Computed values

[r2SCAN] A15 Mo3Ge (Pm-3n): ρ = 9.96 g/cm3, energy relative to competing phases = -85 meV atom⁻¹, cohesion energy = 5.35 eV per atom, Fermi-level density of states = 0.46 per eV per atom; vs measured: density 9.7 g/cm³ (cubic)
[r2SCAN] CaIr₂Si₂ (I4/mmm, No. 139): ρ = 9.58 g/cm3, energy relative to competing phases = -117 meV atom⁻¹, cohesion energy = 6.16 eV per atom, Fermi-level density of states = 0.25 per eV per atom